First-principles data

According to SCAN+rVV10, MoTi2S5Se in Cm, #8 has an E_form of -1.17 eV atom⁻¹.
At the r2SCAN+D4 level, Mg2SrTeO6 in R-3, #148 (at 10 GPa) shows an atomic volume of 11.8 A^3/atom.
At the LAK level, SnPb3Te4 in C2/m, #12 (remark: doubtful) shows a directional harmonic mean hole mass ⟨1/m_h*⟩⁻¹ of 0.153 m0.
At the HSE06 hybrid DFT level, ZrLiCsF6 in P312, #149 shows a calculated energy gap of 9.16 eV.
At the DFT (PBEsol) level, MgCdHgSe3 in Imm2 shows an E_form of -0.66 eV atom⁻¹.
At the MACE-MPA-0 (machine-learned potential) level, Ta5Fe in P4/mmm (remark: without LO-TO splitting) shows a top zone-centre optical mode of 215 1/cm.
At the PET-OMat-S+D3(BJ) (machine-learned potential) level, Zn3Hg3Se4Te2 in Cm, #8 (at 2 GPa) shows an atomic volume of 26.8 A^3/atom.
According to DFT-LDA, Rh2LaBaGe2 in P4mm, #99 (remark: doubtful: it includes the strain energy of another functional's geometry) has an E_form of -0.74 eV atom⁻¹.
According to r2SCAN meta-GGA, MnVNb2 in Fm-3m, #225 has an atomic volume of 14.8 A^3/atom.
According to DFT (PBEsol), Zn3Mg3S2Te3Se in Cm, #8 (+1% strain applied along the [010] axis) has a static k value of 9.5.
At the DFT (PBEsol) level, Y3CuAl5 in P-62m shows an electronic density of states near the Fermi level (within about 0.2 eV) of 0.418 states/eV per atom, a Hill shear modulus of 57.11 GPa, a Young's modulus (Voigt–Reuss–Hill average) of 139.6 GPa, an elastic stiffness constant C11 of 142.4 GPa, an elastic stiffness constant C12 of 51.39 GPa and an elastic stiffness constant C13 of 57.64 GPa.
At the SOGGA level, GaMg7 in Fm-3m, #225 shows a VRH Poisson's ratio of 0.276, a speed of sound (longitudinal, polycrystalline) of 5.469 km/s, a v_t (polycrystal) of 3.044 km/s and a θ_D from elastic constants of 363.4 K.
At the r2SCAN meta-GGA level, Hf4GaSi in I422 shows an electronic density of states near the Fermi level (within about 0.4 eV) of 0.708 states/eV per atom.
According to PBEsol+SOC, Rh2AuAl in P4/mmm has a calculated energy gap of 0.00 eV.
At the r2SCAN0 level, Mg2Cd4Se5Te in P3m1, #156 (at 0.5 GPa) shows a calculated min. direct gap of 1.990 eV.
According to r2SCAN meta-GGA, Co2BaSb2 in I4/mmm, #139 has a frequency of the lowest Γ-point optical mode (negative values denote imaginary frequencies) of 64.05 1/cm.